DFT results

Formula & Symmetry & Case & Theory & Remark & Result \\
\hline
W2C & P-31m & Ca on W's site & PBEsol on r²SCAN geometries & not checked against measurements & Ca impurity formation energy, referenced to bulk Ca and bulk W 1.20 eV \\
orthorhombic dimolybdenum carbide & Pbcn & $\mathrm{F_{i}}$ defect, F$_2$ partial pressure of 1 bar, provided no compound precipitates & r²SCAN & not checked against measurements & log₁₀ c$_{eq}$ (dissolved F atoms per host atom, T = 100 °C) -8.6; log₁₀ c$_{eq}$ (dissolved F atoms per host atom, T = 400 °C) -6.6; log₁₀ c$_{eq}$ (dissolved F atoms per host atom, T = 800 °C) -5.6 \\
gas-phase ligand exchange RhCl3 + Si(CH3)3(N(CH3)2) → Rh(N(CH3)2)Cl2 + SiCl(CH3)3 & - & - & PW6B95-D3(BJ)//ωB97X-D3(BJ) & not checked against measurements; a ground state's spin is unsure & transition-state enthalpy relative to the separated reactants at 298 K for the triplet pathway -49.7 kJ mol⁻¹ \\
otherwise H-covered 4H-SiC(000-1) with bilayer steps & - & reaction SiF4(g) → SiF3* + F* (dissociative adsorption; SiF3 goes to the Si atom and F to the C atom) at an atom of a step's edge and the lower terrace's nearest (bare Si and bare C), 2.62 nm² cell & r²SCAN+rVV10 & - & Si-Si bond length of the newly formed bond in the product 2.37 Å; new F-C bond length in the product 1.47 Å \\
Ru(dmpd)2 adsorbed on Ru(10-15) precovered with 5.9 CO per nm² & - & 1.69 nm² cell, dmpd: 2,4-dimethylpentadienyl & rev-vdW-DF2 & this method missed its lab check on clean surfaces & ΔE$_{ads}$ (negative for stable adsorption) -3.54 eV \\
*CH$_3$OH → *CH$_2$OH + *H on CO*-precovered Mo(321), 9.0 CO* nm⁻² & - & supercell area of 1.11 nm² & rev-vdW-DF2 & the layer has a lower arrangement that the search missed; the search may have missed a lower arrangement of the layer & d(C–H) at the transition state for the bond being cleaved 1.64 Å; modulus of the imaginary harmonic frequency of the transition structure on a rigid slab 1004 cm⁻¹; net atomic Bader charges summed over the adsorbate in the transition state -0.08 e; ZPE(TS) − ZPE(reactant state) -0.15 eV \\
OCH$_3$-terminated α-cristobalite SiO$_2$(101) (4.9 OCH$_3$/nm²) & - & Cl atom (bonded to C of the surface) of reacted AlCl3 (split into AlCl2 (on O) and CH3Cl (with CH3 from the slab, with no bond to the surface)), surface coverage 0.61 nm⁻² & r²SCAN ΔSCF on r²SCAN+rVV10 geometries & not checked against measurements; other products may be lower & Cl 2p3/2 core-electron binding energy shift (ΔCEBE) relative to Cl bound to Al in an isolated AlCl$_3$ molecule -2.08 eV; Cl 2p3/2 BE shift, initial-state part (reference: Cl bonded to Al in gas-phase AlCl$_3$) -1.41 eV; screening contribution to the Cl 2p3/2 binding energy shift with respect to Cl bound to Al in gaseous AlCl$_3$ -0.67 eV \\
CoSi & P213 & free-standing 3.07 nm thick (100) film, 56 atomic layers, both faces Co/Si-terminated and cut 1.32 Å above the next Co/Si layer & r²SCAN & magnetic here, unlike the bulk, perhaps spuriously; functionals differ widely on its moments & maximum magnetic moment per atomic site 1.30 μ_B; lowest signed atom-resolved magnetic moment (positive along the largest moment) -0.10 μ_B; net magnetic moment per 56-atom cell (sum of atomic moments) 5.44 μ_B \\
rhombohedral BaTiO3 & R3m & Zn on Ba's site & r²SCAN with HSE06 band edges & the carriers may be the host's own; a charge may not be stable; the host's gap is unsure; the carriers probably lie mostly on the host's atoms & charge-state transition level (4+/2+) referenced to the VBM 0.63 eV; charge-state transition level (4+/2+) under the CBM 3.33 eV; charge-state transition level (2+/0) referenced to the VBM 0.80 eV; charge-state transition level (2+/0) under the CBM 3.16 eV \\
gas-phase abstraction channel Co(tmeda)Cl$_2$ + OH → Co(CH$_3$N(CH$_3$)CH$_2$CHN(CH$_3$)CH$_3$)Cl$_2$ + H$_2$O & - & tmeda: tetramethylethylenediamine & r²SCAN-D4//ωB97X-D3(BJ) & the same calculation in ωB97M-V missed its lab check on transition metals' reaction enthalpies; spin-contaminated & enthalpy change of the reaction at 298 K -126.7 kJ mol⁻¹ \\
amorphous mixed oxide of indium, gallium and zinc in the atomic proportions 10:1:1 & - & O atom (bonded to 3 In and 1 Zn; 3.85 Å from the defect) at interstitial H (charge -1; as H on metal; nearest metals In at 1.7 Å, In at 2.0 Å, In at 3.1 Å, In at 3.5 Å and Ga at 3.7 Å) & HSE06 on r²SCAN geometries & such values missed their lab check; a learned potential made the glass; usually not the lowest form at this charge & ¹⁷O NMR quadrupolar coupling parameter C_Q 2.00 MHz \\
bare Si(111) reconstructed 2×2 with adatoms and rest atoms & - & surface Si atom (bonded to 4 Si, and to N of the adsorbate; 0.1 Å above the adsorbate-free surface's top heavy atom) beside intact adsorbed SiMe3(NMe2), surface coverage 0.65 nm⁻² & PBEsol ΔSCF on r²SCAN+rVV10 geometries & its lab check passed, but had no case like this; the real surface's full reconstruction is left out & binding energy E$_b$ of the silicon 2p3/2 level with respect to the vacuum level of the surface without adsorbates (calibrated to one measured line) 105.16 eV; binding energy offset of the silicon 2p3/2 photoemission peak from the substrate's own peak 0.93 eV \\
cubic carbon & Fd$\bar{3}$m & $\mathrm{O_{C}}$–$\mathrm{Be_{C}}$ pair, total magnetization (μB): 1 for q = +1, 0 for q = 0 & r²SCAN & such barriers missed their lab check, and real ones can be far lower & classical hole capture barrier at charge 0 from the configuration coordinate diagram 0.01 eV; Marcus barrier height for hole trapping at the defect with charge 0 0.01 eV \\
SiH$_2$I$_2$ adsorbed on monolayer WS$_2$ (freestanding) & - & non-dissociative adsorption, θ = 0.72 nm⁻² & ωB97M-V//r²SCAN+rVV10 & not checked against measurements & binding energy to the surface (negative if bound) -0.54 eV \\
P21/c-phase ZrO$_2$ with 3.12% of the cation sites taken by La and 1.56% of the anion sites taken by Cl & - & unstressed, disorder represented by a single Zr$_{31}$LaO$_{63}$Cl quasirandom cell & HSE06 on r²SCAN+rVV10 geometries & not checked against measurements & calculated bandgap (counting any defect levels) 5.25 eV \\
Al$_2$O$_3$/4H-SiC(0001) & - & O atom (bonded to 3 Al at 1.79 to 1.80 Å; 2.0 Å from the defect's centre; 3.0 Å into the amorphous Al2O3 from the interface at the Si face (0001) of 4H-SiC) at interstitial H (charge -1; 2.9 Å into the amorphous Al2O3 from the interface at the Si face (0001) of 4H-SiC) in a stack & HSE & one small model of the interface; includes a wider rearrangement of the stack & net charge on O from ground-state IAO population analysis -0.94 e \\
Au(111) + 6.9 O/nm² (adsorbed on the bare surface) & - & 0.87 nm² supercell & r²SCAN+rVV10 & a rebuilt layer, which a real surface needn't reach; from a provisional projection & baseline mean ICOHP per surviving Au–Au back bond, prior to modification, surface Au that goes on to bond 1 added O -0.67 eV; mean ICOHP of remaining gold–gold back bonds after the modification at surface Au attached to 1 added O -0.64 eV \\
aluminum nitride & - & $\mathrm{Sn_{Al}}$ defect, charge 0, spin 1/2, about Cs symmetry, nucleus: Sn with 4 N at 2.10 to 2.16 Å, part of the defect and with the most spin & r²SCAN on HSE06 geometries & this charge is never the stable one & Voronoi spin population of the atom 0.261 electrons \\
uncoated W$_2$N(001) in the tetragonal β-Mo$_2$N structure type & - & ordered monolayer of the carboxylic acid C19H38O2 (R-COOH → RCOO* + ½ H2, R = octadecyl) & optB88-vdW on rev-vdW-DF2 geometries & this kind of calculation missed its lab check & surface coverage giving the lowest energy per molecule, out of 3.64 and 5.46 5.46 molecules/nm² \\
amorphous In-Ga-Zn oxide (In:Ga:Zn = 2:3:1) & - & In atom (bonded to 5 O; 2.20 Å from the defect) at an O vacancy (charge +2; the missing O was bonded to 3 In; nearest metals In at 2.2 Å, In at 2.4 Å, In at 2.7 Å, Ga at 2.8 Å and Zn at 3.3 Å) & r²SCAN & not checked against measurements; a learned potential made the glass; without the cell's charged background, about 0.2 eV higher per unit of positive charge; with the core hole its sign may differ & In 1s XPS binding energy shift (initial-state approximation) referenced to the mean of all In sites in the defect-free film 0.29 eV; In 1s BE shift (initial state only, same atom, defective minus pristine) 0.57 eV \\
RhAl & Pm-3m & Re migration by the vacancy mechanism, on Al's site, paired with a vacancy of Al & optB86b-vdW on r²SCAN geometries & the same calculation in r2SCAN missed its lab check & activation energy of diffusion at a fixed vacancy concentration 3.16 eV \\
the reaction SiHI2* → SiHI* + I* on Si-terminated HfSi(210) (axes b < c < a) & - & - & harmonic transition-state theory on rev-vdW-DF2 & this method missed its lab check on barriers; an adsorbate has partly split & log10(k$_f$/s⁻¹) at 200 °C 11.0; log10(k$_f$/s⁻¹) at 300 °C 11.3; log10(k$_f$/s⁻¹) at 400 °C 11.4 \\
gas-phase dissociative electron attachment e⁻ + TeH(NEt2) → TeH + NEt2⁻ & - & - & B2GP-PLYP-D3(BJ)//ωB97X-D3(BJ) & not checked against measurements & reaction threshold energy from thermochemistry at 0 K 0.98 eV \\
bare (100) face of Nb & - & recoil ejection of Nb from the surface, primary knock-on atom: outermost Nb with 9 Nb–Nb bonds to the surface, 7.7 eV along the outward normal, 0.87 nm² simulation cell, 0 K, one trajectory & r²SCAN molecular dynamics & - & potential energy change at 14.4 fs 0.75 eV; potential energy change at 26.64 fs 1.79 eV; potential energy change at 43.04 fs 3.09 eV; potential energy change at 62.16 fs 4.30 eV; potential energy change at 80.99 fs 5.21 eV; potential energy change at 108.39 fs 6.09 eV \\
Si-N bond breaking by H2O (H$_3$PO$_4$-assisted, aqueous, Si3N4 cluster model Si(NH$_2$)$_3$-NHSiH$_3$) & - & explicit solvation by 3 further H2O, 1 mol dm⁻³ etchant, by an associative mechanism & ωB97M-V/SMD//B3LYP-D4 & this method missed its lab check; probably overstates the barrier, as another protonated group would leave first; a lower path may exist; ωB97M-V's Si-N barriers are far below those from measured etch rates & Gibbs free energy of activation ΔG‡ at 25 °C for the greatest climb from the reactants or any previously reached minimum 35.9 kJ mol⁻¹; log10 k (Eyring, per bond, k in s⁻¹, 25 °C, 1 M etchant) 6.5 \\
Ti2N & P42/mnm & Nb on Ti's site & optB86b-vdW on r²SCAN geometries & not checked against measurements & Nb impurity formation energy, referenced to bulk Nb and bulk Ti 0.68 eV \\
Pca2_1 ZrO$_2$:Mg with 3.12% Mg on the cation sublattice and 1.56% compensating plus 1.56% uncompensated V_O on the O sublattice & - & unstressed, disorder represented by a single Zr$_{31}$MgO$_{62}$ quasirandom cell & r²SCAN+rVV10 & - & cell volume normalised by the number of cation sites 33.80 Å^3; average polar anion displacement relative to the fluorite structure 0.275 Å \\
β-Si$_3$N$_4$(0001) with surface densities of 6.0 nm⁻² for NH$_2$ and 6.0 nm⁻² for NH & - & band of the N-H stretch of NH bonded to two Si (one mode per cell) at the reacting site after the step N-H* + HfCl4 → N-HfCl3* + HCl, 1.5 nm² surface cell & r²SCAN+rVV10 & not checked against measurements; the product may have lower forms & infrared band strength per cell for out-of-plane polarisation 2.3 km/mol \\
cubic zirconium carbide & Fm$\bar{3}$m & In diffusion via vacancies, Zr-site substitutional–vacancy pair, vacancy also on the Zr site & PBEsol on r²SCAN geometries & not checked against measurements & solute–vacancy binding enthalpy at 0 K (positive when the pair is bound) 3.27 eV \\
amorphous In-Ga-Zn oxide (In:Ga:Zn = 1:3:6) & - & O atom (bonded to 1 Ga and 2 Zn at 1.83 to 1.96 Å), defect-free, quenched sample 5 & r²SCAN & such values missed their lab check; a learned potential made the glass & ¹⁷O NMR quadrupolar coupling parameter C_Q -4.07 MHz; asymmetry parameter of the nuclear quadrupole interaction 0.82 \\
tetragonal SrTiO$_3$(001) with SrO termination, initially bare, after uptake of 2.5 HF/nm² & - & 1.21 nm² supercell & HSE06//r²SCAN+rVV10 & - & E$_{HOMO}$ of the slab's top half (vs. vacuum level) -6.37 eV; LUMO level of the upper half of the slab relative to vacuum -2.63 eV \\
Ag(111) + 4.6 Br/nm² (adsorbed on the bare surface) & - & reaction HBr(g) → Br(surface) + 1/2 H2(g), 0.86 nm² supercell & r²SCAN+rVV10 & this method missed its lab check & average reaction energy from zero to this coverage -1.45 eV \\